Calculated properties

Q: What does DFT-r2SCAN give for Ho3ScO6 (R-3)?
A: The elongation of the equilibrium crystal habit is 1, the Wulff shape flatness is 1.06, the largest {hkl} Wulff area fraction is 26 %, the weighted surface energy of the Wulff shape is 1.47 J m⁻², the formation energy of a 5-nanometer particle is -3.767 eV per atom and the sphericity of the equilibrium crystal shape is 0.94.

Q: What does DFT-r2SCAN give for Zr3AlO (Cmcm)?
A: The elongation of the equilibrium crystal habit is 1.08, the Wulff shape flatness is 1.08, the largest {hkl} Wulff area fraction is 26 %, the weighted surface energy of the Wulff shape is 1.774 J m⁻², the formation energy of a 5-nanometer particle is -1.175 eV per atom and the sphericity of the equilibrium crystal shape is 0.95.

Task: estimate the r2SCAN+rVV10 result for La2O (P4/mmm).
Answer: elongation of the equilibrium crystal habit 1.05, Wulff shape flatness 1, largest {hkl} Wulff area fraction 30 %, weighted surface energy of the Wulff shape 0.97 J m⁻², formation energy of a 5-nanometer particle -1.883 eV per atom and sphericity of the equilibrium crystal shape 0.95

Task: estimate the DFT-r2SCAN result for CaSnGeO5 (C2/c).
Answer: elongation of the equilibrium crystal habit 1.095, Wulff shape flatness 1.49, largest {hkl} Wulff area fraction 35 %, weighted surface energy of the Wulff shape 1.23 J m⁻², formation energy of a 5-nanometer particle -2.169 eV per atom and sphericity of the equilibrium crystal shape 0.89

Q: What does r2SCAN+rVV10 give for Na3AlSe3 (P21/c)?
A: The elongation of the equilibrium crystal habit is 1.12, the Wulff shape flatness is 1.03, the largest {hkl} Wulff area fraction is 26 %, the weighted surface energy of the Wulff shape is 0.40 J m⁻², the formation energy of a 5-nanometer particle is -1.199 eV per atom and the sphericity of the equilibrium crystal shape is 0.92.

Task: estimate the DFT-r2SCAN result for BaNi3Si2 (P63/mmc).
Answer: elongation of the equilibrium crystal habit 1, Wulff shape flatness 1.13, largest {hkl} Wulff area fraction 24 %, weighted surface energy of the Wulff shape 1.154 J m⁻², formation energy of a 5-nanometer particle -0.342 eV per atom and sphericity of the equilibrium crystal shape 0.96

Q: What does DFT-r2SCAN give for Na2S2O7 (P-1)?
A: The elongation of the equilibrium crystal habit is 1.1, the Wulff shape flatness is 1.49, the largest {hkl} Wulff area fraction is 32 %, the weighted surface energy of the Wulff shape is 0.22 J m⁻², the formation energy of a 5-nanometer particle is -1.723 eV per atom and the sphericity of the equilibrium crystal shape is 0.841.

Q: What does r2SCAN+rVV10 give for CsDyS2 (P63/mmc)?
A: The elongation of the equilibrium crystal habit is 1, the Wulff shape flatness is 1.01, the largest {hkl} Wulff area fraction is 47 %, the weighted surface energy of the Wulff shape is 0.62 J m⁻², the formation energy of a 5-nanometer particle is -2.040 eV per atom and the sphericity of the equilibrium crystal shape is 0.93.

Task: estimate the DFT-r2SCAN result for BaSiTeO6 (P312).
Answer: elongation of the equilibrium crystal habit 1, Wulff shape flatness 1.16, weighted surface energy of the Wulff shape 0.89 J m⁻² and formation energy of a 5-nanometer particle -2.186 eV per atom

Q: What does DFT-r2SCAN give for Y5Zr3N8 (R-3m)?
A: The elongation of the equilibrium crystal habit is 1.01, the Wulff shape flatness is 1, the largest {hkl} Wulff area fraction is 100 %, the weighted surface energy of the Wulff shape is 1.32 J m⁻², the formation energy of a 5-nanometer particle is -1.806 eV per atom and the sphericity of the equilibrium crystal shape is 0.81.

Task: estimate the r2SCAN+rVV10 result for Na2HgSnS4 (I-4).
Answer: elongation of the equilibrium crystal habit 1.01, Wulff shape flatness 1, weighted surface energy of the Wulff shape 0.39 J m⁻², formation energy of a 5-nanometer particle -0.704 eV per atom, sphericity of the equilibrium crystal shape 0.91 and area fraction of {001} facets in the Wulff shape 6.6 %

Task: estimate the DFT-r2SCAN result for InGaO2 (R-3m).
Answer: elongation of the equilibrium crystal habit 1, Wulff shape flatness 1.88, largest {hkl} Wulff area fraction 33 %, weighted surface energy of the Wulff shape 0.84 J m⁻², formation energy of a 5-nanometer particle -1.551 eV per atom and sphericity of the equilibrium crystal shape 0.865